Calculated properties

Task: estimate the r²SCAN result for Ca2CrTc2O12 in #15.
Answer: K_0 45 GPa

Q: What does HSE06 give for strontium nitride fluoride in #166?
A: The magnetization M is 0.0 μB per atom.